Computed values

| formula | space group | system | method | remark | formation energy (E_F = E_g/2) [eV] |
|---|---|---|---|---|---|
| MgCuAs | P4/nmm, No. 129 | arsenic vacancy defect, at the allowed chemical potentials that minimize its formation energy | r²SCAN with HSE06 band edges | further charges may be stable | 2.52 |